DFT-r2SCAN gives TlNpF5 [Immm] an electron mass (along a) of 2.1 m_e.
r2SCAN+rVV10 gives Tl5InCl6 [C2/m] an electron mass (at 9° from the normal to the ab plane) of 0.35 m_e and an electron mass (across that direction) of 0.34 m_e.
r2SCAN+U gives CoFeF5 [Immm] an electron mass (along a) of 42 m_e.
r2SCAN+U+rVV10 predicts that PbCd2MnCl8 [P2/m] has an electron mass (at 15° from [10−1]) of 1.9 m_e and an electron mass (across that direction) of 0.56 m_e.
DFT-r2SCAN predicts that Cu2CdSnSe2S2 [Fmm2] has an electron mass (along c) of 0.079 m_e, an electron mass (along a) of 0.097 m_e and an electron mass (along b) of 0.11 m_e.
DFT-r2SCAN predicts that K2H2S [I4/mmm] has an electron mass (in the ab plane) of 1.5 m_e and an electron mass (along c) of 0.28 m_e.
r2SCAN+rVV10 predicts that Na3TeCl7 [Cm] has an electron mass (along b) of 2.6 m_e, an electron mass (at 4° from a) of 2.8 m_e and an electron mass (at 4° from the normal to the ab plane) of 9.6 m_e.
r2SCAN+rVV10 predicts that CsRb2HTe [P4/mmm] has an electron mass (in the ab plane) of 0.44 m_e and an electron mass (along c) of 0.43 m_e.